Hf2V3Pt in R-3m, rhombohedral (+1.5% [0001] uniaxial strain, lateral dimensions fixed) was studied in r²SCAN (remark: without LO-TO splitting), where its highest Γ-point phonon frequency equals 315 1/cm.